compound, space group, system, theory, remark, result
MoW6, #69, "(100) surface plane, 7.9 Å thick film", LDA, doubtful: it includes the strain energy of another functional's geometry, specific surface energy 4.22 J m⁻²
WMoSeTe3, Pmn21, "sheet, 1 layer", r²SCAN+rVV10, -, effective mass of electrons 0.45 m_e
Al2GaBAs4, #160, "neutral As_Al (site 2 of 2), 32-atom supercell", GGA-PBEsol, doubtful, net μ_spin per cell 0.206 μ_B; largest on-site spin moment 0.031 μ_B
Pd8Mn, #139, "(110) surface plane, 11.6 Å thick film", r²SCAN, -, magnetic moment 0.73 μ_B/atom
Cr4Al, I4/m, "(110) surface, 4.5 Å film", rMGGAC, doubtful, DOS near EF (about ±0.2 eV) 0.647 states/eV per atom; near-EF spin polarization 25.32 %; largest on-site spin moment 2.974 μ_B
Cu8PdSc3, #156, -, HSE, -, DOS near EF (about ±0.4 eV) 0.463 states/eV per atom
SnGe5, Cm, "neutral Sn vacancy (site 1 of 2), 36-atom cell, Ge-rich", LDA, doubtful: it includes the strain energy of another functional's geometry, defect formation enthalpy ΔHf 2.55 eV
AlCr2ScO6, #146, "neutral V_Sc, 40 atoms per supercell, pure elements as reference", GGA-PBEsol, -, defect formation enthalpy ΔHf 7.22 eV
Sn3Si6C, #44, -, r²SCAN+SOC, -, DOS near EF (about ±0.2 eV) 0.118 states/eV per atom
InAuPt6, #123, -, GGA-PBEsol, -, DOS near EF (about ±0.4 eV) 0.854 states/eV per atom
WOI3, #136, -, rVV10, -, DOS near EF (about ±0.4 eV) 0.678 states/eV per atom
RhTeS2, #166, -, SevenNet-l3i5 (machine-learned potential), without LO-TO splitting, highest phonon wavenumber at q = 0 (without LO–TO splitting) 337 1/cm
Al4In4As3Sb5, #8, "neutral Sb_As (site 1 of 2), 32 atoms per supercell, pure elements as reference", HSE, doubtful: it includes the strain energy of another functional's geometry, defect formation enthalpy ΔHf 0.47 eV
Ga8NP7, R3, "neutral Ga-on-P antisite (site 3 of 3), 32-atom cell", SG4, -, calculated energy of the lowest unoccupied state relative to the highest occupied state 0.000 eV
TaCaNO2, #140, "(100) surface plane, 10.9 Å thick film", HSE, -, conduction band minimum below the vacuum level 2.87 eV
ordered MoS1.5Te0.5, #12, "neutral Mo_Te, 24 atoms per supercell, pure elements as reference", LDA, doubtful: it includes the strain energy of another functional's geometry, defect formation enthalpy ΔHf 4.75 eV